DFT results

HSE06 on r²SCAN+rVV10 geometries gives a free-standing (010) film of 4 cation layers cut from polar orthorhombic (Pmn21) HfO2 (indexed on a 3.4 × 5.1 × 3.8 Å cell, bare) (remark: not checked against measurements; the k-mesh can miss a band edge) an E_vac − E_CBM(bulk) averaged over both faces of 3.24 eV.

r²SCAN+rVV10 gives a free-standing (101) film of 5 cation layers cut from tetragonal (P42/nmc) Hf0.5Zr0.5O2 (indexed on a 3.6 × 3.6 × 5.2 Å cell, Hf and Zr in alternate planes, with 3 HCl taken up on each face per 45 Å² cell) (remark: not checked against measurements; it may have no barrier to the lower form; sensitive to the arrangement of H; only metastable; the k-mesh can miss a band edge) a bulk-based electron affinity of the surface with the higher vacuum level of 4.10 eV and an E_ea relative to the bulk conduction-band edge (face with the lower vacuum energy) of 3.73 eV.